Calculated properties

thermal ALD of Cu onto Cu(111) with alternating Cu(P(CH3)3)(acac) and O2 pulses, precursor first (doses: 10 Pa for 2 s then 100 Pa for 10 s, with 5 s purges, acac: acetylacetonate) was studied in a mean-field microkinetic model on optB88-vdW//rev-vdW-DF2 (worse than guessing on published processes) (remark: this model missed its lab check; the growth of metal is probably false, as such processes give oxides; the model has no sink for the precursor's carbon, so any that stays limits growth; saturation is unsure, as dense layers rebuild the surface; unlimited, CVD-like growth from an endless supply of gas, with solid C favoured), where its net Cu growth per cycle at 100 °C equals 2100 atoms/nm², its net Cu growth per cycle at 200 °C equals 75000 atoms/nm², its net Cu growth per cycle at 300 °C equals 2800 atoms/nm² and its net Cu growth per cycle at 400 °C equals 680 atoms/nm².
Within r²SCAN, Lu on Hf's site next to Y on Hf's site in monoclinic HfO2 [P21/c] (charge 0, atom: Y with 7 O at 2.16 to 3.02 Å, part of the defect) is found to have a ground-state partial charge on yttrium from Bader analysis of 2.22 e.
An O atom (neighbours Zn at 2.04 Å (which has 4 O), In at 2.17 Å (5 O), In at 2.18 Å (5 O), In at 2.50 Å (5 O); 2.21 Å from the defect) at an O vacancy (charge +2; the missing O was bonded to 3 In and 1 Zn; nearest metals Zn at 2.1 Å, In at 2.4 Å, In at 2.5 Å, In at 3.0 Å and Zn at 3.7 Å) in amorphous In-Zn oxide (In:Zn = 2:1) was studied in r2SCAN with a full core hole (remark: such values missed their lab check; a learned potential made the glass; includes a lasting rearrangement of the glass), where its O K-edge NEXAFS onset shift referenced to the same atom without the defect equals -0.01 eV and its shift in the center of gravity of the O K-edge absorption relative to the same atom without the defect equals -0.13 eV.
Be incorporated on the B sublattice next to Mg incorporated on the B sublattice in cubic boron nitride (charge -1, spin 1/2, about Cs symmetry, nucleus: B with 4 N at 1.49 to 1.58 Å, 1.49 Å from the atom with the most spin, mean of 2 alike) was studied in PBEsol on HSE06 geometries, where its a_iso(¹¹B) equals -11.5 MHz, its axial part b of the boron-11 hyperfine tensor (where A∥ = a + 2b) equals 1.58 MHz, its ¹¹B quadrupolar coupling constant CQ equals -0.50 MHz and its Voronoi spin population of the atom equals 0.001 electrons.
Reacted HI (split into I (on Zr) and H (on O)) on hydroxylated m-ZrO2(-111) at a bridging OH coverage of 4.5 nm⁻² (θ = 0.75 nm⁻²) was studied in r2SCAN on r2SCAN+rVV10 geometries (remark: other products may be lower), where its change in vacuum level on adsorption (after minus before) equals 0.46 eV.
A Ga atom (neighbours O at 1.84, 1.85, 1.87 and 1.90 Å; nearest metal Ga at 2.80 Å; 1.93 Å from the defect) at an O vacancy (charge +2; the missing O was bonded to 2 Ga and 1 Zn; nearest metals Ga at 1.9 Å, Zn at 2.3 Å, Ga at 2.6 Å, Zn at 3.2 Å and Zn at 3.2 Å) in amorphous In-Ga-Zn oxide (In:Ga:Zn = 1:2:1) was studied in r2SCAN ΔSCF (remark: not checked against measurements; a learned potential made the glass; without the cell's charged background, about 0.2 eV higher per unit of positive charge), where its Ga 2p XPS binding energy shift vs. the mean over Ga atoms in the defect-free film equals 0.80 eV.
Within optB86b-vdW, a bilayer of GaSe-type GaInS2 (S-Ga-In-S from the bottom) on SnS2 sliding from AbC AccA to AbC BaaB stacking (sites labeled bottom to top, uppercase for anions and lowercase for cations, strained to the same lattice parameter) (remark: not checked against measurements; this method probably binds layers somewhat too strongly) is found to have an interlayer binding energy (in AbC AccA stacking) of 19.31 meV/Å², a ΔE_slide out of AbC AccA stacking of 17.64 meV per unit cell, an areal sliding barrier from AbC AccA stacking of 1.491 meV/Å² and an activation energy for interlayer sliding from AbC BaaB stacking of 15.15 meV per unit cell.
An O atom (bonded to 4 In; 2.76 Å from the defect) at an O vacancy holding two H (charge +2; as one H on metal and a hydroxyl; the missing O was bonded to 3 In and 1 Zn; nearest metals Zn at 1.8 Å, In at 2.2 Å, In at 2.3 Å, In at 2.8 Å and In at 3.0 Å) in amorphous oxide of In and Zn in the atomic ratio 1:1 was studied in r²SCAN (remark: not checked against measurements; a learned potential made the glass; without the cell's charged background, about 0.2 eV higher per unit of positive charge; with the core hole its sign may differ), where its ΔEB(O 1s, initial state) with respect to the pristine-film O average equals 0.54 eV and its initial-state ΔBE(O 1s) vs. the same atom without the defect equals 0.17 eV.
Within r2SCAN+rVV10, Re adatom on free-standing O-doped 1H-WSe2 monolayer (one upper-face Se replaced by O) (adsorbed from above) is found to have a Bader charge of Re of 0.46 e, an atomic moment of rhenium by Hirshfeld analysis of 0.66 μB, a total magnetic moment of 1 μB, a nearest-neighbor Re–O distance of 2.15 Å, a nearest-neighbor Re–W distance of 2.33 Å and a nearest-neighbor Re–Se distance of 2.36 Å.
Within harmonic transition-state theory on optB88-vdW//rev-vdW-DF2, the reaction MoCp2Cl2* → MoCp2Cl* + Cl* on Mo(110) precovered with 11.4 H per nm² (A = 1.75 nm²) (remark: the same calculation in rev-vdW-DF2 missed its lab check on clean surfaces' barriers; an adsorbed state may be short-lived; may be too fast, as any rise to the separated fragments isn't counted) is found to have a log₁₀ of the forward rate constant kf (s⁻¹) at 200 °C of 12.5, a log₁₀ of the forward rate constant kf (s⁻¹) at 300 °C of 12.5 and a log₁₀ of the forward rate constant kf (s⁻¹) at 400 °C of 12.6.
the gas-phase dissociative ionization e⁻ + Zr(NMe2)4 → Zr(NMe2)3 + NMe2⁺ (rearranged) + 2 e⁻ was studied in B2GP-PLYP-D3(BJ)//ωB97X-D3(BJ) (remark: not checked against measurements), where its 0 K thermochemical threshold energy equals 9.61 eV.
Within harmonic transition-state theory on rev-vdW-DF2, O2(ad) → 2 O(ad) on the hfac-precovered Ru(0001) surface, 1.3 hfac per nm² (1.59 nm² cell, hfac: hexafluoroacetylacetonate) (remark: this method missed its lab check on clean surfaces' barriers; no saddle was found on the path) is found to have a log10 of the reverse reaction rate per site in s⁻¹ at unit coverages and 300 °C of -21.5.
Within harmonic transition-state theory on optB88-vdW//rev-vdW-DF2, the N2H4* → 2 NH2* step on the Ir(211) surface at an EtCp precoverage of 1.6 per nm² (A = 1.82 nm²) (remark: the same calculation in rev-vdW-DF2 missed its lab check on clean surfaces' barriers; any barrier to entering the layer is left out) is found to have a log10 of the reactive sticking probability at 300 °C, assuming no blocking by the layer of 0.0.
Within r2SCAN-D4//ωB97X-D3(BJ), the gas-phase protolysis WH2Cp2 + CH3CH(CH3)OH → WH(CH3CH(CH3)O)Cp2 + H2 (remark: the same calculation in ωB97M-V missed its lab check on activation energies) is found to have a singlet TS enthalpy relative to isolated reactants (T = 298 K) of 205.5 kJ mol⁻¹.
The 13 O atoms (those within 4 Å of the defect) at an O vacancy (charge +2; the missing O was bonded to 3 Ga; nearest metals Ga at 1.9 Å, Ga at 2.4 Å, Ga at 2.7 Å, Ga at 3.0 Å and Ga at 3.2 Å) in a-Ga2O3 was studied in r²SCAN (remark: not checked against measurements; a learned potential made the glass; without the cell's charged background, about 0.2 eV higher per unit of positive charge), where its mean O 1s binding energy shift in the initial-state approximation, relative to the same atoms without the defect equals 0.31 eV.
Within PBEsol on HSE06 geometries, S incorporated on the N sublattice next to Sc incorporated on the Al sublattice in 2H-aluminum nitride (net charge 0, electron spin 1/2, roughly Cs local symmetry) is found to have a total net spin on aluminum atoms of 0.29 electrons, a total net spin on nitrogen atoms of 0.20 electrons, a total net spin on sulfur atoms of 0.07 electrons and a total net spin on scandium atoms of 0.44 electrons.
Within LAK on r2SCAN geometries, ZnO (P63mc) with Bi on 6.25% of the Zn sites (2.6×10²¹ cm⁻³) (periodic array of neutral dopants, at the undoped r2SCAN lattice, no spin-orbit coupling) (remark: not checked against measurements) is found to have an energy of the lowest split conduction-band-edge level in the doped crystal relative to the undoped edge of -2.052 eV, a spectral weight of the lowest CBM-derived level of 26 %, a doping-induced shift of the second-lowest level of the split conduction band edge of 0.643 eV and a spectral weight of the second-lowest sublevel of the split CBM of 62 %.
Within ωB97M-V//ωB97X-D3(BJ), the initial complex formed between RhH(PF3)3 and HI in the gas phase before the oxidative-addition step that yields RhH2I(PF3)3 (S = 0) (remark: not checked against measurements) is found to have an enthalpy at 298 K with respect to the infinitely separated reactants of -44.1 kJ mol⁻¹.
an isolated He atom on free-standing pristine single-layer 1H-MoSe2 was studied in transition-state theory on HSE06-D3(BJ) on r2SCAN+rVV10 geometries (remark: not checked against measurements; rough, by a factor of ten or more; no tunnelling), where its decadic logarithm of the sheet penetration rate (s⁻¹ per opening, from free gas at 1 bar, 25 °C) equals -71.4 and its decadic logarithm of the sheet penetration rate (s⁻¹ per opening, from free gas at 1 bar, 400 °C) equals -27.9.
Within harmonic transition-state theory on r2SCAN+rVV10//rev-vdW-DF2, the reaction RhCl(CO)2* + Si* → Rh(CO)2* + SiCl* on Si-terminated MnP-type RhSi(011) (axes b < a < c) precovered with 12.6 Si per nm² (A = 1.58 nm²) (remark: the same calculation in rev-vdW-DF2 missed its lab check on clean surfaces' barriers; the surface itself rearranges; an adsorbed state may be short-lived; it may split as it lands; the search may have missed a lower arrangement of the layer; may be too fast, as any rise to the separated fragments isn't counted) is found to have a log10 of the forward rate constant in s⁻¹ at 200 °C, per site at unit coverages of 5.3, a log10 of the forward rate constant in s⁻¹ at 300 °C, per site at unit coverages of 6.6 and a log10 of the forward rate constant in s⁻¹ at 400 °C, per site at unit coverages of 7.6.
The A step (close-packed, with a square microfacet) on the (111) surface of Ni [Fm-3m] (unreconstructed, one layer high, from the vicinal (557) surface with terraces 12.0 Å wide) was studied in LDA on rescaled PBEsol geometries (remark: the same calculation in r2SCAN+rVV10 missed its lab check), where its step energy per repeat unit along the edge equals 467 meV and its step energy per unit length equals 192.7 meV/Å.
Sc incorporated on the Hf sublattice in ordered Hf0.5Zr0.5O2 [Pc, #7] (polar orthorhombic phase, Hf and Zr in alternate (001) planes, charge +1, spin 1, about C1 symmetry, nucleus: Sc with 7 O at 2.08 to 2.25 Å, part of the defect, 2.15 Å from the atom with the most spin) was studied in DD-PBE0 on HSE06 geometries (remark: not checked against measurements; a lower, rearranged state exists; the sign means little, as η is near 1), where its CQ(⁴⁵Sc) equals 13.0 MHz.
Within r2SCAN+rVV10, a Cl atom (in CH3AlCl; bonded to Al; accepting an H bond from O) of the adsorbed product of the step O-H* + AlMe2Cl → O-AlMeCl* + CH4 on amorphous Ta2O5 with 4.7 OH groups/nm² (θ = 0.79 nm⁻²) (remark: one small patch, and a learned potential made the glass; the surface is metastable, as it has a lower form; the product may have lower forms) is found to have a Cl-Al bond distance of 2.21 Å, a H···acceptor distance of the hydrogen bond accepted from O of 2.31 Å and a height above the topmost non-hydrogen atom of the adsorbate-free surface of 0.2 Å.
the elementary step Si3H8(ads) + Br(ads) → SiH3SiH2SiH2(ads) + HBr(ads) on tetragonal MoSi2(112) (Si termination) precovered with 6.5 Br nm⁻² (A = 1.24 nm²) was studied in rev-vdW-DF2 (remark: this method missed its lab check on clean surfaces' barriers; the layer has a lower arrangement that the search missed; the barrier may be too high, as the path starts above the reactants' lowest state; the surface itself rearranges; the layer rearranges into a higher form than its reference, and a lower one may exist), where its change in apparent activation energy relative to the clean surface, both measured from the gas phase equals 1.70 eV.
An O atom (neighbours Zn at 1.94 Å (which has 4 O), In at 2.04 Å (5 O), In at 2.05 Å (5 O); 3.08 Å from the defect) at an O vacancy (charge 0; the missing O was bonded to 2 In and 1 Zn; nearest metals Zn at 1.7 Å, In at 1.9 Å, In at 2.1 Å, In at 3.3 Å and Zn at 3.5 Å) in amorphous mixed oxide of indium, gallium and zinc in the atomic proportions 2:1:3 was studied in LAK with a full core hole on r2SCAN geometries (remark: such values missed their lab check; a learned potential made the glass; it may ionize in a larger cell), where its O K-edge NEXAFS onset shift referenced to the same atom without the defect equals -0.06 eV and its shift in the center of gravity of the O K-edge absorption relative to the same atom without the defect equals 0.05 eV.
Within binary-encounter-Bethe (BEB) theory on Hartree-Fock orbitals with an ωB97M-V threshold, gaseous RuH(hfac)(CO)2 (name: dicarbonyl(hexafluoroacetylacetonato)hydridoruthenium) (remark: not checked against measurements) is found to have a peak electron-impact total ionization cross section (TICS) of 24.4 Å² and an electron energy at the ionization cross section maximum of 106 eV.
gas-phase ligand exchange between RuF5 and GeH4 to form RuHF4 and GeH3F was studied in transition-state theory with Eckart tunneling on ωB97M-V//ωB97X-D3(BJ) (remark: not checked against measurements; overstated, as the saddle lies below the reactants), where its log₁₀ of the second-order rate constant (cm³ molecule⁻¹ s⁻¹) in the infinite-pressure limit at 100 °C equals -9.5, its log₁₀ of the second-order rate constant (cm³ molecule⁻¹ s⁻¹) in the infinite-pressure limit at 200 °C equals -9.6, its log₁₀ of the second-order rate constant (cm³ molecule⁻¹ s⁻¹) in the infinite-pressure limit at 300 °C equals -9.7 and its log₁₀ of the second-order rate constant (cm³ molecule⁻¹ s⁻¹) in the infinite-pressure limit at 400 °C equals -10.0.
Within LAK on r2SCAN geometries, an In atom (bonded to 6 O and 1 H; to 5 O without the defect; 2.30 Å from the defect) at interstitial H (charge -1; as H on metal; nearest metals Ga at 1.5 Å, In at 2.3 Å, Ga at 2.3 Å, Ga at 3.5 Å and Ga at 3.5 Å) in amorphous In-Ga oxide (In:Ga = 1:5) (remark: such values missed their lab check, which had only other elements; a learned potential made the glass; usually not the lowest form at this charge; includes a lasting rearrangement of the glass) is found to have a C_Q (e²qQ/h) of ¹¹⁵In of 335 MHz.
A Zn interstitial defect in monoclinic Bi1 Sb1 Te3 [P2/m, #10] (ordered alloy) was studied in DD-RSH-CAM, where its nearest-neighbour Zn–Te distance, charge state +2 equals 2.59 Å and its nearest-neighbour Zn–Sb distance, charge state 0 equals 2.65 Å.
Within PBEsol ΔSCF on r2SCAN+rVV10 geometries, a Sb atom (in C2H5OSb; bonded to O, and to O of the surface) of the adsorbed product of the step O-Sb(OEt)2* + H → O-Sb(OEt)* + EtOH (earlier: Sb(OEt)3 binds at O-H and loses OEt as EtOH) on α-cristobalite SiO2(101) surface with 4.9 single silanol groups per nm² (θ = 0.61 nm⁻²) (remark: not checked against measurements; the product may have lower forms; less sure, as electrons probably drifted into a level that the hole pulls down; about the mean of a spin-split line) is found to have a core-level Sb 3d5/2 binding-energy shift (relative to Sb bonded to 3 O in gaseous Sb(OEt)3) of -0.27 eV.
the reaction Ta(NH3)(Cp)* → Ta(NH2)(Cp)* + H* on N-terminated ε-TaN(10-11) was studied in RPBE//rev-vdW-DF2 (remark: this method puts whole depositions too far uphill), where its ΔrE for separately adsorbed species equals -1.68 eV.
Within HISS, Cu on Ti's site in anatase TiO2 [I41/amd] (net spin 2 μB at charge -1 and 1 μB at charge -2) is found to have a total mass-weighted distortion ΔQ (-1/-2) of 2.33 amu^½ Å and a max. atomic displacement, -1/-2 of 0.30 Å.